At the r²SCAN ΔSCF on r²SCAN+rVV10 geometries level, an F atom (bonded to Mo, and to 2 La of the surface; one of 2 alike) of intact adsorbed MoF6 on hexagonal La$_2$O$_3$ with a bare (0001) surface (θ = 0.83 nm⁻²) (remark: not checked against measurements; partly dissociated, with a bond stretched by over 18%; at best metastable, as a reacted form is lower; a bond of the surface opens) shows an initial-state contribution to the fluorine 1s chemical shift from fluorine bonded to molybdenum in MoF$_6$ vapour of -2.92 eV.
According to r²SCAN ΔSCF on r²SCAN+rVV10 geometries, an F atom (bonded to Mo; one of 2 alike) of intact adsorbed MoF6 on bare, unpassivated (100) MgO (θ = 0.71 nm⁻²) (remark: not checked against measurements; a bond of the surface opens) has an initial-state contribution to the fluorine 1s chemical shift from fluorine bonded to molybdenum in MoF$_6$ vapour of -2.22 eV.
According to r²SCAN ΔSCF on r²SCAN+rVV10 geometries, an F atom (in F4W; bonded to W; one of 4 alike) of reacted WF6 (split into F4W (on N) and 2 × F (on Si)) on clean (10-10) surface of β-Si$_3$N$_4$ (θ = 0.76 nm⁻²) (remark: not checked against measurements; other products may be lower) has an initial-state contribution to the fluorine 1s chemical shift from fluorine bonded to tungsten in WF$_6$ vapour of -0.99 eV.